Calculated properties

At the DFT (r2SCAN) level, Ti<sub>3</sub>GeO<sub>8</sub> in #21 shows a formation enthalpy of -2.9 eV per atom.

According to DFT (r2SCAN), PaPt<sub>3</sub> in #194 has a formation enthalpy of -1.1 eV per atom.